First-principles data

We ran binary-encounter-Bethe (BEB) theory on G0W0 levels//ωB97X-D3(BJ) on gaseous Al(MeCp) (name: (methylcyclopentadienyl)aluminium) (remark: not checked against measurements) and found that its total EI cross section (50 eV) is 18.1 Å², its total EI cross section (70 eV) is 18.5 Å², its total EI cross section (100 eV) is 17.5 Å², its total EI cross section (200 eV) is 13.4 Å², its total EI cross section (500 eV) is 7.66 Å² and its total EI cross section (1000 eV) is 4.59 Å².